Computed values

DFT (PBEsol) predicts that NiPdGe2 in Pmn21, orthorhombic (under biaxial strain of -3.6% in the (001) plane) has an a of 3.392 Å, a b lattice parameter of 5.337 Å, a c lattice constant of 6.267 Å, a ρ_calc of 9.086 g/cm3, a mean NN distance of 2.395 Å and a shortest bond length from Ge to its first coordination sphere of 2.379 Å. DFT (PBE) predicts that RuNiAl2 in P4/mmm (-0.8% biaxial strain in the (001) plane) has an a of 2.978 Å, a c lattice constant of 5.762 Å, a ρ_calc of 6.945 g/cm3, a mean NN distance of 2.551 Å, a shortest bond length from Al to its first coordination sphere of 2.550 Å and a first-shell Al bond distance (max.) of 2.978 Å.